We ran HSE06+D3 on orthorhombic LuSI [Pmmn] and found that its magnetic moment is 0.00 μB/atom.
We ran DFT (r2SCAN) on orthorhombic GeSi₅P₄ [Imm2] and found that its magnetic moment is 0.00 μB/atom.
When hexagonal CaMg₂GaN₃ [P6₃/mmc] is calculated with DFT (r2SCAN), the magnetic moment is 0.00 μB/atom.
When AgMoO2(PO4) [C2] is calculated with DFT (r2SCAN), the magnetic moment is 0.00 μB/atom.
When tetragonal Li₁₀Sc₃TeBr₁₇ [I4/mcm] is calculated with DFT (r2SCAN), the magnetic moment is 0.00 μB/atom.
When tetragonal RbBiF₆ [P4₂/m] is calculated with DFT (r2SCAN), the magnetic moment is 0.00 μB/atom.
When orthorhombic ZrV₂O₇ [Pnnm] is calculated with DFT (r2SCAN), the magnetic moment is 0.00 μB/atom.
When trigonal Sr₃MgGe₂O₈ [P-3m1] is calculated with DFT (r2SCAN), the magnetic moment is 0.00 μB/atom.
We ran r2SCAN+rVV10 on orthorhombic Na₃SnSb₂ [Cmmm] and found that its magnetic moment is 0.00 μB/atom.
We ran DFT (r2SCAN) on hexagonal Sr₂Pt₂SiP [P-6m2] and found that its magnetic moment is 0.00 μB/atom.
When trigonal GeNbS₄ [P-3m1] is calculated with DFT (r2SCAN), the magnetic moment is 0.00 μB/atom.
We ran DFT (r2SCAN) on orthorhombic MnSn₂F₆ [Ccc2] and found that its magnetic moment is 0.00 μB/atom.
We ran r2SCAN+rVV10 on tetragonal Tl₂FeGaSe₄ [I-42m] and found that its magnetic moment is 0.00 μB/atom.
When monoclinic Al₂I₃Br₃ [Cm] is calculated with rev-vdW-DF2, the magnetic moment is 0.00 μB/atom.
We ran hybrid DFT (HSE06) on CsBiOSe [P4/nmm] and found that its magnetic moment is 0.00 μB/atom.
We ran DFT (LDA) on tetragonal Na₁₂Ti₂SiS₁₂ [P-42₁c] and found that its magnetic moment is 0.00 μB/atom.
When rhombohedral Zr₄TlC₃ [R-3m] is calculated with DFT (r2SCAN), the magnetic moment is 0.00 μB/atom.
We ran r2SCAN+rVV10 on Na2InRhF8 [P-1] and found that its magnetic moment is 0.00 μB/atom.
We ran DFT (r2SCAN) on LuZnAlH [P4/nmm] and found that its magnetic moment is 0.00 μB/atom.
When orthorhombic MgAgAl [Imma] is calculated with DFT (r2SCAN), the magnetic moment is 0.00 μB/atom.
We ran DFT (r2SCAN) on rhombohedral NaPaO₃ [R-3] and found that its magnetic moment is 0.00 μB/atom.
When NOBrF6 [P1] is calculated with r2SCAN+D4, the magnetic moment is 0.00 μB/atom.
We ran DFT (r2SCAN) on rhombohedral Na₂Be₃O₄ [R32] and found that its magnetic moment is 0.00 μB/atom.
We ran DFT (r2SCAN) on monoclinic Sr₃Ta₂O₈ [Pm] and found that its magnetic moment is 0.00 μB/atom.